First-principles data

Q: What does rev-vdW-DF2//r²SCAN+rVV10 give for the reaction acetone → C3H5O* + H* (as an enolate) on amorphous HfO₂ film surface with an areal OH density of 6.7/nm² (1.19 nm² cell) (remark: r2SCAN+rVV10 missed its lab check on barriers; one patch of a glass that a learned potential made)?
A: The activation barrier relative to the adsorbed state is 0.75 eV and the apparent barrier (transition state vs. separated reactants) is -0.14 eV.

Task: estimate the RPBE//r²SCAN+rVV10 result for the reaction Hf(MeCp)2Me(OMe) → Hf(MeCp)2(OMe)* + Me* (Hf(MeCp)2Me(OMe) = methoxo(methyl)bis(methylcyclopentadienyl)hafnium) on Ru(0001), with a full layer of H in fcc hollows (1.01 nm² cell) (remark: r2SCAN+rVV10 missed its lab check on barriers; from a constrained structure, not a true saddle).
Answer: apparent barrier (transition state vs. separated reactants) 2.29 eV

Q: What does rev-vdW-DF2//r²SCAN+rVV10 give for the reaction MoO2(acac)2 → MoO(acac)2* + O* (MoO2(acac)2 = bis(acetylacetonato)dioxomolybdenum) on Cu (111), bare (1.48 nm² cell) (remark: r2SCAN+rVV10 missed its lab check on barriers; the path was followed in a higher electronic state)?
A: The activation barrier relative to the adsorbed state is 1.51 eV and the apparent barrier (transition state vs. separated reactants) is 0.14 eV.

Task: estimate the transition-state theory on ωB97M-V//r²SCAN+rVV10 result for Co(CO)3(NO) adsorbed on a full inhibitor layer of (dimethylamino)trimethylsilane (bound by SiMe3(NMe2) + H* → SiC3H9* + C2H7N; 2.8 per nm²), less one molecule per cell, on amorphous SiO₂ film surface with an areal OH density of 4.1/nm² (1.45 nm² cell) (remark: not checked against measurements; its electronic state is in doubt; one patch of a glass that a learned potential made; the slab has a lower form; with estimated vibrations).
Answer: Arrhenius activation energy for molecular desorption (250 °C) 0.51 eV, common logarithm of k_des in s⁻¹ for the molecularly adsorbed species leaving intact at 150 °C 10.7, common logarithm of k_des in s⁻¹ for the molecularly adsorbed species leaving intact at 250 °C 11.9 and common logarithm of k_des in s⁻¹ for the molecularly adsorbed species leaving intact at 350 °C 12.6

Task: estimate the transition-state theory on r²SCAN+rVV10 result for MoCl5 adsorbed on a full inhibitor layer of benzaldehyde (bound by benzaldehyde → benzaldehyde*; 2.2 per nm²), less one molecule per cell, on pristine (100) surface of TiN (1.78 nm² cell) (remark: not checked against measurements; the inhibitors move aside, over an unknown barrier; with estimated vibrations).
Answer: Arrhenius activation energy for molecular desorption (400 °C) 5.60 eV, log10 of the prefactor of molecular desorption in s⁻¹ at 400 °C 19.3, common logarithm of k_des in s⁻¹ for the molecularly adsorbed species leaving intact at 250 °C -34.7, common logarithm of k_des in s⁻¹ for the molecularly adsorbed species leaving intact at 400 °C -22.7 and common logarithm of k_des in s⁻¹ for the molecularly adsorbed species leaving intact at 550 °C -15.1

Task: estimate the RPBE//r²SCAN+rVV10 result for the reaction N-H* + MoO2Cl2 → N-MoO2Cl* + HCl on θ-TaN(0001) slab with a complete layer of NH sitting where the next N atoms would be (0.89 nm² cell) (remark: r2SCAN+rVV10 missed its lab check on barriers; its electronic state is in doubt).
Answer: apparent barrier (transition state vs. separated reactants) 1.77 eV

Q: What does transition-state theory on r²SCAN+rVV10 give for the reaction [C2H6N]* + HfCl4 → Cl* + [C2H6N]HfCl3 at a full inhibitor layer of bis(dimethylamino)dimethylsilane (bound by SiMe2(NMe2)2 → SiC4H12N* + C2H6N*; 1.3 per nm²) on W (110), bare (1.48 nm² cell, gas at 10 Pa) (remark: not checked against measurements; with estimated vibrations)?
A: The base-10 logarithm of the Arrhenius A factor for reaction from the adsorbed precursor state in s⁻¹ at 250 °C is 11.3.

Q: What does r²SCAN+rVV10 give for the reaction Cl* + RuO4 → RuO4Cl* (bound by one of its O in the place of that Cl) on β-Si3N4(0001) with 6.0 Cl and 6.0 NH per nm² (1.50 nm² cell)?
A: The Bader charge of the reacting Si atom at the transition state is 3.13 e, the Bader charge of the reacting Cl atom at the transition state is -0.62 e, the Bader charge of the reacting Ru atom at the transition state is 2.40 e and the Bader charge of the reacting O atom at the transition state is -1.00 e.